Computed values

At the r2SCAN level, an O atom (bonded to 1 In and 2 Ga; to 2 In and 2 Ga without the defect; 3.75 Å from the defect) at an O vacancy holding one H (charge +1; as H on metal; the missing O was bonded to 1 In and 2 Ga; nearest metals Ga at 1.8 Å, In at 2.3 Å, Ga at 3.0 Å, Ga at 3.6 Å and Ga at 3.7 Å) in amorphous In-Ga oxide (In:Ga = 1:5) (remark: such values missed their lab check; a learned potential made the glass; includes a lasting rearrangement of the glass) shows a ¹⁷O quadrupole coupling constant (C_Q) of 4.83 MHz and an EFG tensor asymmetry of 0.48. At the LAK on r2SCAN geometries level, an O atom (bonded to 2 In and 2 Zn at 1.95 to 2.26 Å) in amorphous In-Zn oxide (In:Zn = 2:1) (defect-free, quenched sample 3) (remark: such values missed their lab check; a learned potential made the glass; the sign means little, as η is near 1) shows a ¹⁷O quadrupole coupling constant (C_Q) of 2.69 MHz. According to LAK on r2SCAN geometries, an O atom (bonded to 2 In and 1 Ga; to 4 In without the defect; 2.30 Å from the defect) at an O vacancy with one H 2.3 Å away (charge -1; as H on metal; the missing O was bonded to 4 In; the metals nearest to the vacant site are Ga at 1.6 Å, In at 2.2 Å, In at 2.3 Å, In at 2.6 Å and In at 3.7 Å) in amorphous In-Ga oxide (In:Ga = 3:1) (remark: such values missed their lab check; a learned potential made the glass; it may ionize in a larger cell; metals trap two of the electrons, and in HSE06 such forms are almost never as stable as charge +1) has a ¹⁷O quadrupole coupling constant (C_Q) of 2.87 MHz. At the r2SCAN level, an O atom (of a hydroxyl; neighbours Ga at 1.92 Å (which has 6 O), Zn at 2.03 Å (5 O), In at 2.59 Å (6 O); H at 0.984 Å; 0.98 Å from the defect) at interstitial H (charge +1; as a hydroxyl; nearest metals Ga at 2.4 Å, Zn at 2.4 Å, Zn at 2.7 Å, In at 3.0 Å and In at 3.2 Å) in amorphous In-Ga-Zn oxide (In:Ga:Zn = 3:1:1) (remark: such values missed their lab check; a learned potential made the glass; the sign means little, as η is near 1) shows a ¹⁷O quadrupole coupling constant (C_Q) of 6.20 MHz and an EFG tensor asymmetry of 0.91. According to HSE06 on r2SCAN geometries, an O atom (bonded to 3 Ga; 2.71 Å from the defect) at an O vacancy holding one H (charge -1; as H on metal; the missing O was bonded to 3 Ga; nearest metals Ga at 1.8 Å, Ga at 1.8 Å, Ga at 1.9 Å, Zn at 3.6 Å and Ga at 3.6 Å) in amorphous gallium-zinc oxide (5:1 Ga:Zn) (remark: such values missed their lab check; a learned potential made the glass; metals trap two of the electrons) has a ¹⁷O quadrupole coupling constant (C_Q) of 5.42 MHz. According to r2SCAN, an O atom (bonded to 3 In and 1 Zn; 2.87 Å from the defect) at interstitial H (charge +1; as a hydroxyl; nearest metals In at 2.6 Å, Ga at 2.6 Å, In at 2.7 Å, In at 3.1 Å and In at 3.2 Å) in amorphous In-Ga-Zn-O (In:Ga:Zn = 2:1:3) (remark: such values missed their lab check; a learned potential made the glass; includes a lasting rearrangement of the glass) has a ¹⁷O quadrupole coupling constant (C_Q) of 2.28 MHz and an EFG tensor asymmetry of 0.72. At the r2SCAN with semicore states level, an O atom (bonded to 3 Ga at 1.83 to 2.01 Å) (the lower in coupling of 2 such) in a-Ga<sub>2</sub>O<sub>3</sub> (defect-free, quenched sample 8) (remark: such values missed their lab check; a learned potential made the glass) shows a ¹⁷O quadrupole coupling constant (C_Q) of 4.67 MHz. At the r2SCAN level, an O atom (bonded to 1 In and 2 Ga; 2.96 Å from the defect) at an O vacancy holding one H (charge -1; as H on metal; the missing O was bonded to 3 In and 1 Ga; nearest metals Ga at 1.9 Å, In at 2.4 Å, In at 2.6 Å, In at 2.7 Å and In at 3.1 Å) in amorphous indium-gallium oxide (1:1 In:Ga) (remark: such values missed their lab check; a learned potential made the glass; it may ionize in a larger cell; metals trap two of the electrons, and in HSE06 such forms are almost never as stable as charge +1; includes a lasting rearrangement of the glass) shows a ¹⁷O quadrupole coupling constant (C_Q) of 4.64 MHz and an EFG tensor asymmetry of 0.79. According to HSE06 on r2SCAN geometries, an O atom (bonded to 2 In and 1 Ga; 3.64 Å from the defect) at an O vacancy (charge +2; the missing O was bonded to 1 In and 2 Ga; nearest metals Ga at 2.1 Å, Ga at 2.2 Å, In at 2.3 Å, Ga at 3.2 Å and In at 3.5 Å) in amorphous indium-gallium oxide (2:1 In:Ga) (remark: such values missed their lab check; a learned potential made the glass) has a ¹⁷O quadrupole coupling constant (C_Q) of -3.01 MHz. According to r2SCAN, an O atom (bonded to 1 In and 2 Ga; 3.37 Å from the defect) at an O vacancy holding one H (charge +1; as H on metal; the missing O was bonded to 1 In and 2 Ga; nearest metals Ga at 1.8 Å, In at 2.2 Å, Ga at 2.5 Å, Ga at 3.4 Å and Ga at 3.8 Å) in amorphous In-Ga-Zn-O (In:Ga:Zn = 2:3:1) (remark: such values missed their lab check; a learned potential made the glass) has a ¹⁷O quadrupole coupling constant (C_Q) of 6.06 MHz and an EFG tensor asymmetry of 0.36. According to HSE06 on r2SCAN geometries, an O atom (bonded to 2 In and 1 Ga; 2.93 Å from the defect) at an O vacancy with two H 3.5 and 4.1 Å away (charge 0; as two H on metals; the missing O was bonded to 1 In and 2 Ga; the metals nearest to the vacant site are Ga at 2.0 Å, In at 2.0 Å, Ga at 2.3 Å, In at 3.0 Å and In at 3.5 Å) in amorphous indium-gallium oxide (1:2 In:Ga) (remark: such values missed their lab check; a learned potential made the glass) has a ¹⁷O quadrupole coupling constant (C_Q) of 6.59 MHz. At the LAK on r2SCAN geometries level, an O atom (bonded to 1 Ga and 2 Zn; 3.13 Å from the defect) at interstitial H (charge -1; as H on metal; nearest metals Zn at 1.6 Å, Ga at 2.1 Å, Ga at 2.4 Å, Zn at 3.0 Å and Zn at 3.1 Å) in amorphous gallium-zinc oxide (1:1 Ga:Zn) (remark: such values missed their lab check; a learned potential made the glass; usually not the lowest form at this charge) shows a ¹⁷O quadrupole coupling constant (C_Q) of 4.63 MHz.